DFT results

When P substituting for Se (site 1 of 6) in monoclinic SSe3TaW [Cm, no. 8] (substitution level 1/12) is calculated with rVV10, the DOS within ~0.4 eV of EF is 0.384 states/eV per atom.
When a (001) slab of monoclinic Mn2Fe intermetallic [C2/c, no. 15] (3.9 Å thick layer) is calculated with DFT-r2SCAN, the nearest-neighbor distance averaged over all atoms is 2.277 Å, the slab thickness d between the centres of the outermost atoms is 1.807 Å and the shortest interatomic contact is 2.272 Å.